* Cs$_2$YbBrCl$_3$ [No. 63]: HSE06 crystal density 4.036 g/cc, mean NN distance 2.972 Å, a 7.601 Å, lattice parameter b 17.80 Å, cell parameter along the c axis 7.601 Å
* Mg4Pd3Cu [Cmmm]: optPBE-vdW DOS near E$_F$ (about ±0.4 eV) 0.352 states/eV per atom
* CaMgCo$_2$Si$_2$ [No. 164], P = 9 GPa: LDA DOS near E$_F$ (about ±0.2 eV) 0.701 states/eV per atom, largest atomic spin magnetic moment 0.000 μB
* WMo$_2$S$_2$Se$_4$ [No. 156]: PBEsol+DMFT largest local d moment surviving at long times in the paramagnet 0.006 μB, maximum equal-time d-shell moment 1.751 μB